First-principles data

formula & symmetry & system & theory & remark & mean electron effective mass [m_e] \\
\hline
Sc2Se3 & R-3m & - & LDA & - & 0.52 \\
aphthitalite (K$_{1.5}$Na$_{0.5}$SO$_{4}$) & - & at 10 GPa & PBEsol & - & 0.52 \\
ScIn2AlO6 & R3 & -1% uniaxial strain along [0001] & PBE & - & 0.31 \\
Be$_{3}$Cd$_{3}$S$_{5}$Se & Cm & - & PBEsol & - & 0.22 \\
tetragonal SrZrO3 & I4/mcm & +1.6% uniaxial strain along [001], other dimensions held & PBE & - & 0.70 \\
CaCl$_{2}$ & R$\bar{3}$m & - & PBE & - & 0.93 \\
ordered Sc$_{0.625}$Al$_{0.125}$In$_{0.25}$N & P2 & -1.5% biaxial strain in the (001) plane & PBE & - & 0.44 \\
MoSSe & P$\bar{6}$m2 & -1.5% uniaxial strain along [11-20] & PBE+D3(BJ) & doubtful & 0.54 \\